DFT results

HISS predicts that Ge_Ti in C15 TiCo₂ (Fd3̄m) (25% Ge doping) has a DOS within ~0.4 eV of EF of 0.601 states/eV per atom. r²SCAN predicts that F substituting for O (next to 3 Ir) in MoIr3O8 (R-3) (1 in 16) has a DOS within ~0.4 eV of EF of 0.369 states/eV per atom. r²SCAN gives monoclinic SrCaAuP (Cm) (remark: doubtful) a reciprocal of the direction-averaged inverse hole effective mass of 1.657 m0. r²SCAN gives Ru_Al (site 1 of 3) in h-TiAl₂ (1/24 substitution) an a of 3.912 Å, a lattice parameter b of 12.03 Å, a cell length c of 3.984 Å, a doped-site bond distance d_avg, averaged over the 12 nearest neighbours of 2.753 Å and a relative change in volume per atom of -0.582 %. r²SCAN predicts that S_Br (site 2 of 2) in rhombohedral ScTl₂InBr₆ (R3) (1/18 substitution) has a total spin magnetic moment of the cell of 1 Bohr magnetons and a largest atomic spin magnetic moment of 0.252 Bohr magnetons. r²SCAN gives neutral Baᵢ in hexagonal BaPd₂Cu₃ (P6/mmm) (cell size N_atoms = 36) a DOS within ~0.4 eV of EF of 0.306 states/eV per atom. HSE06 gives Sn_Sb (site 3 of 4) in trigonal InAl₅As₂Sb₄ (P3m1) (1/12 substitution) a computed highest occupied to lowest unoccupied eigenvalue gap of 0.000 eV. HISS gives neutral Li_Ta in cubic LiBa₄Ta₃O₁₂ (Im3̄m) (cell size N_atoms = 40) a computed highest occupied to lowest unoccupied eigenvalue gap of 0.000 eV, a total spin magnetic moment of the cell of 4 Bohr magnetons and a largest atomic spin magnetic moment of 0.843 Bohr magnetons.